Q: What does rev-vdW-DF2 give for monoclinic Ge2 La2 Pd1(010) in C2/m, No. 12 (4.4 Å film)?
A: The DOS near E_F (about ±0.2 eV) is 0.655 states/eV per atom.

Task: estimate the r2SCAN result for the (110) surface of ZrCuGa in F-43m (10.5 Å film).
Answer: DOS near E_F (about ±0.2 eV) 0.494 states/eV per atom